DFT results

With hybrid DFT (HSE06), we obtain for a vacancy on the La sublattice in tetragonal BaLa$_2$ZnO$_5$ (barium lanthanum zinc oxide) (I4/mcm) a (+1/0) thermodynamic transition level above the valence band edge of 0.66 eV, a (+1/0) thermodynamic transition level below the conduction band edge of 3.99 eV, a (0/-3) thermodynamic transition level above the valence band edge of 1.02 eV and a (0/-3) thermodynamic transition level below the conduction band edge of 3.63 eV.

Calculations on a Be atom occupying a B lattice site in rhombohedral ScInB$_2$O$_6$ (R$\bar{3}$) with hybrid DFT (HSE06) (remark: further charges may be stable) yield a (+1/0) thermodynamic transition level above the valence band edge of 0.23 eV, a (+1/0) thermodynamic transition level below the conduction band edge of 5.75 eV, a (0/-1) thermodynamic transition level above the valence band edge of 0.95 eV and a (0/-1) thermodynamic transition level below the conduction band edge of 5.02 eV.